Simulation summary

formula & case & functional & imaginary frequency ν‡ (absolute value) [cm⁻¹] & length of the additional Zr-Br bond between the two reactants [Å] & Zr-Br MBO (additional reactant–reactant bond) & net charge of the first reactant fragment from Hirshfeld population analysis [e] \\
\hline
gas-phase ligand-exchange TS for ZrCl4 + BBr3 → ZrBrCl3 + BBr2Cl & S = 0 pathway, step 2 of 2 & ωB97X-D3(BJ) & 32 & 2.74 & 0.56 & -0.03 \\